{"formula": "HfBaAsPO8", "sg": "Cm", "xc": "HSE", "theoretical energy gap [eV]": 6.51}
{"formula": "Ba2AlO4", "sg": "I4/mmm", "case": "on the lattice of Ba2InO4", "xc": "LDA", "theoretical energy gap [eV]": 0.00}
{"formula": "ZnMg2CdS4", "sg": "P3m1", "case": "ordered, space group P3m1, 10% unlike pairs", "xc": "B3PW91", "theoretical energy gap [eV]": 3.08}
{"formula": "NaMoIn2F6", "sg": "Fm-3m", "xc": "sX-LDA", "theoretical energy gap [eV]": 2.82}
{"formula": "IrAgCuBr6", "sg": "R3", "case": "(0001) in-plane biaxial strain of +2.4%", "xc": "HSE06+D3(BJ)", "theoretical energy gap [eV]": 0.00}
{"formula": "ordered Sn0.5Ge0.5C2", "sg": "P-3m1", "xc": "HSE12", "theoretical energy gap [eV]": 0.00}
{"formula": "TaCsSb2O8", "sg": "C2/m", "xc": "r²SCAN", "theoretical energy gap [eV]": 3.00}
{"formula": "ordered Zr0.75Ti0.25Se2", "sg": "R-3m", "case": "pressure: 1 GPa", "xc": "HSE06+D3(BJ)", "theoretical energy gap [eV]": 0.49}